{"formula": "Pt (platinum)", "sg": "Fm-3m", "case": "sulfur at an interstitial site, H2S and H2 partial pressures of 1 bar each, compound formation neglected", "xc": "r2SCAN+rVV10 on rescaled r2SCAN geometries", "remark": "not checked against measurements; run without spin, though r2SCAN would give the crystal moments; the small cell strains the interstitial, raising its energy", "log₁₀ ceq (dissolved S atoms per host atom, T = 100 °C)": -38.0, "log₁₀ ceq (dissolved S atoms per host atom, T = 400 °C)": -22.3, "log₁₀ ceq (dissolved S atoms per host atom, T = 800 °C)": -14.8}
{"formula": "Ru2Al3", "sg": "I4/mmm", "case": "sulfur at an interstitial site, H2S and H2 partial pressures of 1 bar each, compound formation neglected", "xc": "r2SCAN+rVV10 on rescaled r2SCAN geometries", "remark": "not checked against measurements", "log₁₀ ceq (dissolved S atoms per host atom, T = 100 °C)": -34.5, "log₁₀ ceq (dissolved S atoms per host atom, T = 400 °C)": -20.6, "log₁₀ ceq (dissolved S atoms per host atom, T = 800 °C)": -14.1}
{"formula": "TiAlN2", "sg": "I41/amd", "case": "interstitial S, S takes a site of N and pushes that atom out, under 1 bar each of H2S and H2, if no compound forms", "xc": "PBEsol on rescaled r2SCAN geometries", "remark": "not checked against measurements; the small cell strains the interstitial, raising its energy", "log₁₀ ceq (dissolved S atoms per host atom, T = 100 °C)": -85.3, "log₁₀ ceq (dissolved S atoms per host atom, T = 400 °C)": -48.5, "log₁₀ ceq (dissolved S atoms per host atom, T = 800 °C)": -31.3}